Task: estimate the DFT-PBE result for potassium dichloroargentate [P4/mmm] (remark: doubtful: the cell and its end members may not have kept one structure).
Answer: energy of mixing from AgCl and KCl in the Fm-3m structure 65.66 meV/atom